Calculated properties

Cu diffusion along the Σ3 (111)[1-10] symmetric tilt grain boundary in fcc Ir by GGA-PBEsol (remark: the same calculation in r2SCAN missed its lab check) => segregation energy relative to the most stable site in bulk Ir (negative = favourable) -0.22 eV